First-principles data

Within HSE06, Ni diffusing interstitially in cubic BAs in No. 216 (path: the lowest for long-range travel, charge 0) (remark: not checked against measurements) is found to have an isotropic activation elastic dipole (saddle minus orientationally averaged initial state, expansion positive) of 1.0 eV.

perovskite BaTiO3 with 1 La for Ba and 1 Sc for Ti in 8 formula units (one quasi-random cell, stress-free, space group R3m, pseudocubic axes a ≤ b ≤ c) was studied in PBEsol (remark: not checked against measurements; includes local shifts around the defects), where its mean Ti polar displacement along the a axis equals 0.094 angstrom, its mean Ti polar displacement ⟨ub⟩ equals 0.094 angstrom and its c component of the average Ti polar displacement equals 0.094 angstrom.

Within PBEsol ΔSCF on r²SCAN+rVV10 geometries, a C atom (bonded to 3 H and Si; one of 6 alike) of intact adsorbed SiMe3(NHSiMe3) on bare AlN(10-10) (coverage 0.59 per nm²) (remark: its lab check passed, but had no case like this; at best metastable, as a reacted form is lower) is found to have a binding energy Eb of the carbon 1s level with respect to the vacuum level of the surface without adsorbates (calibrated to one measured line) of 290.15 eV.

Within r²SCAN, a Ga atom (bonded to 6 O; 2.61 Å from the defect) at interstitial H (charge -1; as H on metal; nearest metals Ga at 1.6 Å, Ga at 2.3 Å, Ga at 2.6 Å, Ga at 3.0 Å and Ga at 3.2 Å) in amorphous Ga-Zn oxide (Ga:Zn = 5:1) (remark: not checked against measurements; a learned potential made the glass; usually not the lowest form at this charge; without the cell's charged background, about 0.2 eV higher per unit of positive charge; with the core hole its sign may differ) is found to have an initial-state Ga 1s binding energy relative to the average for gallium in the defect-free film of -0.10 eV and an initial-state Ga 1s core-level shift (CLS) from the same atom's binding energy in the pristine structure of 0.01 eV.